Within PBEsol, Mg3CdHgSSe4 in Pm is found to have a volume of 26.4 Å³ per atom.
Within optB88-vdW, TaV2 in Fd-3m (fixed ZrV2 cell) is found to have a density of states at the Fermi level of 2.077 states/eV per atom.